Computed values

formula & space group & theory & mass density [g/cm^3] & E$_{compound}$ − E$_{competing}$ phases [meV atom⁻¹] & E$_{coh}$ per atom [eV atom⁻¹] \\
\hline
monoclinic Zn(OH)$_{2}$·H$_{2}$O & P2$_{1}$ & r2SCAN+rVV10 & 3.28 & 32 & 3.63 \\